Calculated properties

Within r2SCAN, Cu (Fm-3m) (in uniaxial strain normal to (100), lateral lattice held) is found to have an interatomic distance for the most elongated Cu–Cu neighbor pair under 15% tensile strain of 2.723 angstrom.